Computed values

Q: What does r2SCAN+rVV10 give for one Br atom on an unsupported monolayer of h-BN perforated by a six-atom, one-ring pore with 6 singly H-capped rim atoms (remark: the atom probably desorbs more easily than it passes)?
A: The zero-point vibrational correction to the crossing barrier from the adsorbed minimum is 0.01 eV.

Q: What does r2SCAN+rVV10 give for one Br atom on free-standing graphene with a divacancy rebuilt as three pentagons and three heptagons (remark: bonds of the sheet break open; the atom probably desorbs more easily than it passes)?
A: The zero-point vibrational correction to the crossing barrier from the adsorbed minimum is 0.03 eV.

Task: estimate the r2SCAN+rVV10 result for one B atom on free-standing monolayer h-BN with a four-atom hole (one N and its three neighbours) whose 6 rim atoms are replaced by O (remark: the top is that of leaving the landing site, not of the opening itself; changing places with one of the sheet's atoms may be far easier).
Answer: zero-point vibrational correction to the crossing barrier from the adsorbed minimum -0.11 eV

Q: What does r2SCAN+rVV10 give for one F guest atom on free-standing monolayer 1H-MoS2 with a top-and-bottom pair of V_S (closest possible) (remark: bonds of the sheet break open; only between two bound sites, not for getting free; leaving the opening costs more)?
A: The zero-point vibrational correction to the crossing barrier from the adsorbed minimum is -0.01 eV.